{"compound": "Ag2CdGeO4", "space_group": "I-4", "system": "(301) surface, ending in half a plane of O over O and Cd and, on the other side, ending in O over Ag, half a plane of O and Ag", "method": "DFT-r2SCAN", "mean E_surf [J m-2]": 0.66, "half the trace of the mean surface stress tensor (tensile positive) [N/m]": 0.6}
{"compound": "cubic indium(III) oxide", "system": "complex formed by C at the O position and Zr at the In position", "method": "DFT-HSE06", "remark": "C_O–Zr_In(+7) may not be converged; the host may rearrange around C_O–Zr_In(+5); C_O–Zr_In(+5) may not be converged", "(7+/5+) charge transition level above the VBM [eV]": 1.05, "(7+/5+) charge transition level below the CBM [eV]": 1.55}
{"compound": "gadolinium aluminum garnet (GdAG)", "method": "DFT-r2SCAN", "cell volume per atom [Å³ per atom]": 11.1}
{"compound": "Cu₁.₇₅Ag₀.₂₅ZnSiS₄", "space_group": "Pc, #7", "system": "randomly mixed alloy", "method": "DFT-r2SCAN", "E_f [eV per atom]": -0.67}
{"compound": "CaTe₂F₁₀", "space_group": "C2/c, #15", "method": "r2SCAN+rVV10", "energy cost of exfoliation per unit area (ΔE_exf) [meV/Å^2]": 19.4, "E_exfol/atom [meV atom⁻¹]": 32, "E_exf (unrelaxed layer) [meV/Å^2]": 28.0}
{"compound": "InNi₃(110) slab", "space_group": "Pm3̄m, #221", "system": "NiIn-terminated, with 2 Ni beneath and, on the other side, terminated by 2 Ni, with NiIn beneath", "method": "DFT-r2SCAN", "mean E_surf [J m-2]": 1.83, "half the trace of the mean surface stress tensor (tensile positive) [N/m]": 1.3}
{"compound": "V₂BiYO₈", "space_group": "I4̄m2, #119", "system": "neutral vacant Y site, Y-rich conditions", "method": "DFT-r2SCAN", "unrelaxed formation energy E_f [eV]": 17.14, "change in total magnetic moment [Bohr magnetons]": 1}
{"compound": "Sr6FeIr2O12", "space_group": "C2/m", "method": "DFT-r2SCAN", "cell volume per atom [Å³ per atom]": 13.8}
{"compound": "GaFeCo₂(100) slab", "space_group": "Fm3̄m, #225", "system": "terminated by a half-occupied layer of FeGa, with 2 Co beneath", "method": "DFT-r2SCAN", "direction-averaged surface stress (tensile positive) [N/m]": 2.7}
{"compound": "ordered W₀.₇₅Mo₀.₂₅(111) slab", "space_group": "Fm3̄m, #225", "system": "terminated by a half-occupied layer of Mo, with W beneath", "method": "DFT-r2SCAN", "shift of the outer Mo atoms toward the vacuum, relative to the slab midplane [Å]": -0.29}
{"compound": "Ge0.5Pt0.5O2", "space_group": "P42/mnm", "system": "random alloy", "method": "DFT-r2SCAN", "remark": "The cell didn't keep the structure that is given, since the atoms of one kind of site moved 0.14 Å together, so its values are those of a distorted form", "E_f [eV per atom]": -1.20}
{"compound": "silicon", "system": "Ag substitutional", "method": "DFT-HSE06", "remark": "shallow levels aren't counted", "maximum stable charge [e]": 1, "lowest stable net charge [e]": -2}
{"compound": "Ir₂DyB₂(010) slab", "space_group": "Fddd, #70", "system": "B-terminated, with DyIr₂ beneath", "method": "DFT-r2SCAN", "γ_surf [J m-2]": 1.99}
{"compound": "As₁.₅₃₃Bi₀.₄₆₇Te₃", "space_group": "R3̄m, #166", "system": "randomly mixed alloy", "method": "r2SCAN+rVV10", "⟨dNN(Bi–Te)⟩ [Å]": 3.13, "⟨dNN(As–Te)⟩ [Å]": 2.96}
{"compound": "CCTO", "space_group": "Im3̄, #204", "system": "neutral vacant O site, O-rich conditions", "method": "DFT-r2SCAN", "unrelaxed formation energy E_f [eV]": 4.96}
{"compound": "dicobalt germanide", "space_group": "Pnma, #62", "system": "neutral vacant Co site, 4c site (0.17, 0.25, 0.56), under Co-rich conditions", "method": "DFT-r2SCAN", "E_f [eV]": 0.34}